With r2SCAN, we obtain for VPdCu in P4/nmm an absorption of a small sphere in water (400 to 700 nm) of 12 μm²/μm³ and an absorption of a small sphere in water (700 to 1350 nm) of 4.2 μm²/μm³.
With r2SCAN, we obtain for DyPdSb in P6_3mc an absorption of a small sphere in water (400 to 700 nm) of 9.1 μm²/μm³ and an absorption of a small sphere in water (700 to 1350 nm) of 3.0 μm²/μm³.
With r2SCAN, we obtain for ScTaCr4 in F-43m an absorption of a small sphere in water (400 to 700 nm) of 9.9 μm²/μm³ and an absorption of a small sphere in water (700 to 1350 nm) of 2.3 μm²/μm³.
With r2SCAN, we obtain for SrPd6In6 in Immm an absorption of a small sphere in water (400 to 700 nm) of 20 μm²/μm³ and an absorption of a small sphere in water (700 to 1350 nm) of 4.7 μm²/μm³.
Calculations on Pd5PtAu2 in Pbam with r2SCAN yield an absorption of a small sphere in water (400 to 700 nm) of 18 μm²/μm³ and an absorption of a small sphere in water (700 to 1350 nm) of 3.4 μm²/μm³.
Calculations on AgRh2Te4 in Fd-3m with r2SCAN+rVV10 yield an absorption of a small sphere in water (400 to 700 nm) of 16 μm²/μm³ and an absorption of a small sphere in water (700 to 1350 nm) of 5.6 μm²/μm³.
With r2SCAN, we obtain for Ta6W5Al in Immm an absorption of a small sphere in water (400 to 700 nm) of 12 μm²/μm³ and an absorption of a small sphere in water (700 to 1350 nm) of 4.1 μm²/μm³.
Calculations on YMgGa2 in P4/mmm with r2SCAN yield an absorption of a small sphere in water (400 to 700 nm) of 13 μm²/μm³ and an absorption of a small sphere in water (700 to 1350 nm) of 4.4 μm²/μm³.